{"formula": "interstitial oxygen near the interface between amorphous Al₂O₃ and the underlying amorphous InGaZn₄O₇", "case": "0.3 Å into the amorphous Al2O3 from interface 2, bonded to 1 Al + 1 O at charge 0, bonded to 2 Al + 1 Ga at charge -2", "xc": "HSE", "remark": "one site in one model; not converged with the cell's size; this method missed its lab check; includes rebonding", "mass-weighted structural difference between the equilibrium geometries in charge states 0 and -2 [amu^½ Å]": 14.2}
{"formula": "MFM capacitor at 0 V (ferroelectric: Pca21 ZrO₂ (001), both electrodes: Ni-terminated NiSi₂ (001))", "case": "8 cation planes thick, fluorite-type NiSi2 strained to fit the film, abrupt single-domain model, polarization counted from cubic fluorite", "xc": "PBEsol with a finer k-mesh on r2SCAN+rVV10 geometries", "remark": "the same calculation in r2SCAN+rVV10 missed its lab check; the electrode is strained by up to 5.8%; includes any change in the interface's bonding", "change in electron barrier height on polarisation reversal (pointing away from the electrode minus towards it) [eV]": -0.11}
{"formula": "reaction 2 IrSi(s) + SiH2Cl2(g) → 1/2 Ir4Si5(s) + 1/2 SiCl4(g) + H2(g)", "xc": "rev-vdW-DF2", "remark": "not checked against measurements", "electronic contribution to the reaction energy [eV]": -0.34, "ΔG at 200 °C with each gas at 1 bar [eV]": -0.47, "ΔG at 300 °C with each gas at 1 bar [eV]": -0.50, "ΔG at 400 °C with each gas at 1 bar [eV]": -0.52}
{"formula": "an isolated pair of neutral Sc and Hg atoms", "case": "lowest electronic state found", "xc": "scalar-relativistic r2SCAN", "gap from the lowest to the next electron configuration found with the atoms 2.8 Å apart [eV]": 0.07}
{"formula": "the gas-phase dissociative ionization e⁻ + MgH(vinyl) → MgH⁺ + C2H3 + 2 e⁻", "xc": "PBE0-D3(BJ)//ωB97X-D3(BJ)", "remark": "not checked against measurements", "thermochemical reaction threshold ΔE(0 K) [eV]": 9.95}
{"formula": "α-cristobalite SiO₂(101) with mixed OSiMe3/OH termination (2.4 and 2.4 nm⁻², respectively)", "case": "etch step (*O)Si(CH3)3 + HCl(g) + H2O(g) → (*O)SiCl(CH3)2 + CH4(g) + H2O(g) (HCl replacing CH3, with H2O as the proton's relay), 1.63 nm² cell", "xc": "rev-vdW-DF2//r2SCAN+rVV10", "remark": "r2SCAN+rVV10 missed its lab check on barriers; a higher saddle may lie on the way", "intrinsic barrier from the adsorbed state [eV]": 2.35, "relative energy of the transition state, with the separated reactants as zero [eV]": 1.13, "backward barrier from the adsorbed product state [eV]": 2.80}
{"formula": "β-silicon nitride", "case": "As substitutional on N, charge -3, spin 1/2, on the N site with 3 Si at a mean 1.74 Å, about C1 symmetry, nucleus: Si with 3 N at 1.80 to 1.98 Å and 1 As at 2.28 Å, 2.28 Å from the atom with the most spin", "xc": "HSE", "remark": "this charge is never the stable one", "site spin magnetisation (Voronoi-cell integration) [electrons]": 0.110, "l = 0 projected spin population in the atom's PAW sphere [electrons]": 0.017, "PAW-sphere p spin population of the atom [electrons]": 0.033, "atomic d spin population ρd (PAW sphere) [electrons]": 0.007}
{"formula": "structurally amorphous Al₃Ta", "case": "melt-quenched", "xc": "GGA-PBEsol", "remark": "a learned potential made the glass", "Fermi-level density of states [states/(eV atom)]": 0.45, "energy above the I4/mmm crystal [eV/atom]": 0.277}
{"formula": "bare RuAl(110)", "case": "intact adsorbed hexafluorobutadiene, coverage 1.00 per nm²", "xc": "r2SCAN on r2SCAN+rVV10 geometries", "remark": "at best metastable, as a reacted form is lower", "adsorbate-modified work function [eV]": 5.48}
{"formula": "Pca2_1 ZrO₂ (011) slab in vacuum (8 cation layers)", "case": "polar axis c, in-plane lattice relaxed, with areas as cut, with 1 × (OH⁻ added on the positive face and H⁺ added on the negative face) per 38 Å² cell", "xc": "one-shot HSE06 on r2SCAN+rVV10 orbitals and geometries", "remark": "not checked against measurements; rough, as the bare film leaves this phase", "E_ads per charge pair put on the faces of the bare film by taking up H₂O (negative if favourable) [eV]": 0.704}
{"formula": "*SiHF₃ → *SiHF₂ + *F on TaSi₂(101̄2) (Si-terminated)", "xc": "r2SCAN+rVV10//rev-vdW-DF2", "remark": "not checked against measurements", "surface reaction energy ΔE, each adsorbate in its own cell [eV]": -0.16}
{"formula": "HfO₂ (amorphous, 6.7 surface OH per nm²)", "case": "C atom (bonded to 3 H and N; one of 8 alike) of intact adsorbed Hf(NMe2)4, coverage 0.84 per nm²", "xc": "PBEsol ΔSCF on r2SCAN+rVV10 geometries", "remark": "not checked against measurements; one small patch, and a learned potential made the glass; at best metastable, as a reacted form is lower; a bond of the surface opens", "C 1s binding energy shift relative to C bonded to 3 H and one N in gas-phase TDMAH [eV]": -0.71}